First-principles data

crystal, system, method, remark, ¹¹⁵In NQCC (C_Q) [MHz]
low-density a-InGaZnO4 (ρ = 5.53 g/cm³), "In atom (bonded to 6 O; 3.49 Å from the defect) at interstitial H (charge -1; as H on metal; nearest metals Zn at 1.6 Å, Ga at 2.0 Å, Zn at 3.0 Å, Zn at 3.1 Å and In at 3.2 Å)", HSE06 on r2SCAN geometries, "such values missed their lab check, which had only other elements; a learned potential made the glass; usually not the lowest form at this charge", 236